When a 2D sheet of MoSTe in No. 160 (2-layer-thick film) is calculated with rSCAN, the theoretical band gap is 0.0 eV.
We ran revPBE on ZrO2 in C2/m (remark: doubtful: it includes the strain energy of another functional's geometry) and found that its energy of formation is -3.3 eV/atom. Measurements on ZrO2 (phase not stated) find a formation enthalpy of -1084.4 kJ/mol, or -3.7465 eV/atom.
When a sheet of PbTiBr6 in R3 (2 layers) is calculated with rSCAN (remark: doubtful), the electron affinity is 5.6 eV.
We ran PBEsol+D3(BJ) on phosphorus at the oxygen position in B1 MgO (substituted fraction x = 1/16) (remark: doubtful: it includes the strain energy of another functional's geometry) and found that its substitution energy is 10.1 eV.
When niobium at the hafnium position (site 1 of 3) in MoHf3N4 in No. 31 (16.7% Nb doping) is calculated with DFT-LDA, the density of states within about 0.4 eV of the Fermi level is 0.352 states/eV per atom.
We ran optB88-vdW on an InN(110) slab in No. 216 (film thickness 3.5 Å) (remark: doubtful: it includes the strain energy of another functional's geometry) and found that its surface energy is 1.4 J/m2.
We ran DFT-LDA on a neutral hydrogen interstitial in SnTiMg2O6 in No. 146 (40-atom simulation cell) (remark: doubtful) and found that its net spin moment of the cell is 0.000 μB and its largest spin moment on one atom is 0.000 μB.
When a MnP-type NiSi(110) slab (film thickness 5.6 Å) is calculated with DFT (PBEsol), the work function is 4.8 eV. As measured, NiSi (Pnma) has a work function of 4.84 eV.
When the (110) surface of zinc-blende ZnS in F-43m (9.5 Å film) is calculated with DFT-LDA (remark: doubtful: it includes the strain energy of another functional's geometry), the surface energy is 0.6 J/m2.
When cadmium at the gallium position (site 4 of 4) in a sheet of Ga4Se3S (substituted fraction x = 1/16) is calculated with SCAN (remark: doubtful), the electron affinity is 5.6 eV.
When Ti2HfN3 in No. 10 is calculated with MACE-MPA-0 (machine-learned potential), the shear modulus (Hill average) is 142.8 GPa, the Young's modulus (Hill average) is 361.2 GPa, the highest zone-centre vibration of the computed cell is 613.8 cm⁻¹, the Poisson's ratio (Hill average) is 0.265, the longitudinal speed of sound in a polycrystal is 7.269 km/s and the transverse speed of sound in a polycrystal is 4.113 km/s.
We ran DFT (PBE) on a neutral Al-on-Sb antisite in AlSb in P3m1 (under +1% of biaxial strain in the (0001) plane, 36-atom cell) and found that its mean outward shift of the defect site's first shell of neighbours is -0.082 Å and its largest shift of a host atom is 0.099 Å.